Computed values

Sc2Rh4Zn2B [I4/mmm]; BEEF-vdW; density of states within about 0.4 eV of the Fermi level: 0.377 states/eV per atom
orthorhombic AgAlCu6 [Cmmm]; r²SCAN; density: 8.522 g/cm³; mean distance to the nearest neighbour: 2.568 Å; mean distance from Al to its 12 nearest neighbours: 2.596 Å; mean distance from Ag to its 12 nearest neighbours: 2.625 Å
rhombohedral InCdPSe [R3m], (11-20) surface plane, slab thickness = 4.2 Å; HSE06; mean distance to the nearest neighbour: 2.510 Å; distance between the film's outermost nuclei: 2.575 Å; shortest distance between two atoms: 2.463 Å
Ta3InB2 [P63/mmc], Hf substituting for Ta (3-fold site), 1 in 18; WC; density of states within about 0.4 eV of the Fermi level: 0.298 states/eV per atom
hexagonal InRuMg2 [P6_3/mmc], Sn-for-In substitution (SnIn), site fraction 1/8; PBEsol; density of states within about 0.4 eV of the Fermi level: 0.549 states/eV per atom
BaPdZn2 [Cmcm], (001) surface, 3.8 Å film; r²SCAN; work function: 3.48 eV
orthorhombic NaK7O4 [Imm2]; PBEsol (remark: doubtful); hole mass (harmonic mean over directions): 4.497 m_e
cubic IrBaP [P2_13], Se-for-P substitution (SeP), site fraction 1/8; r²SCAN; lattice constant a: 6.526 Å; mean distance from the doped site to its 3 nearest neighbours: 2.490 Å; change in volume per atom: 1.133 %
cubic InTa4Se4S4 [F-43m], (001) surface plane, slab thickness = 5.2 Å; PBEsol; density of states within about 0.2 eV of the Fermi level: 0.787 states/eV per atom
Ga6Al4As5P3Sb2 [C2]; LDA; calculated band gap: 0.58 eV
tetragonal V2InYO8 [I-4m2], (100) surface plane, slab thickness = 7.0 Å; HSE06; calculated smallest direct gap: 4.289 eV
LaPdIn4 [P21/m], Cd substituting for In (6-fold site), 1 in 16; r²SCAN+D3(BJ); density of states within about 0.4 eV of the Fermi level: 0.330 states/eV per atom